Task: estimate the harmonic transition-state theory on rev-vdW-DF2 result for the reaction Ir(cod)(Cp)* → Ir(cyclo[CCH2CH2CHCHCH2CH2CH])(Cp)* + H* on Ir(111) precovered with 7.4 O per nm² (1.61 nm² cell, cod: 1,5-cyclooctadiene) (remark: this method missed its lab check on clean surfaces' barriers; the barrier may be too high, as the path starts above the reactants' lowest state; any barrier to entering the layer is left out; may be too fast, as any rise to the separated fragments isn't counted).
Answer: log10 of the reactive sticking coefficient at 300 °C, neglecting site blocking by the layer -3.0

Q: What does harmonic transition-state theory on optB88-vdW//rev-vdW-DF2 give for the reaction Ru(Me-amd)2(CO)2* → Ru(Me-amd)2(CO)* + CO* on Ru(10-15) precovered with 5.9 CH3 per nm² (1.69 nm² cell, Me-amd: N,N'-dimethylacetamidinate) (remark: the same calculation in rev-vdW-DF2 missed its lab check on clean surfaces' barriers; the saddle has no imaginary mode on a rigid slab; the layer rearranges into a higher form than its reference, and a lower one may exist; the search may have missed a lower arrangement of the layer; may be too fast, as any rise to the separated fragments isn't counted)?
A: The log10 of the reactive sticking coefficient at 300 °C, neglecting site blocking by the layer is -0.5.

Task: estimate the harmonic transition-state theory on r²SCAN+rVV10//rev-vdW-DF2 result for the decomposition of surface-bound CH<sub>3</sub>OH to surface-bound CH<sub>3</sub>O and H on Mo(321) with 6.3 coadsorbed I atoms per nm² (supercell area of 1.11 nm²) (remark: the same calculation in rev-vdW-DF2 missed its lab check on clean surfaces' barriers; the layer rearranges into a higher form than its reference, and a lower one may exist; any barrier to entering the layer is left out).
Answer: log10 of the reactive sticking coefficient at 300 °C, neglecting site blocking by the layer -0.2

Q: What does harmonic transition-state theory on optB88-vdW//rev-vdW-DF2 give for the reaction Rh(acac)(cod)* → Rh(acac)* + cod* on Rh(211) precovered with 7.9 O per nm² (1.78 nm² cell, acac: acetylacetonate, cod: 1,5-cyclooctadiene) (remark: the same calculation in rev-vdW-DF2 missed its lab check on clean surfaces' barriers; the surface itself rearranges; any barrier to entering the layer is left out; DFT didn't follow the whole path; may be too fast, as any rise to the separated fragments isn't counted)?
A: The log10 of the reactive sticking coefficient at 300 °C, neglecting site blocking by the layer is -0.1.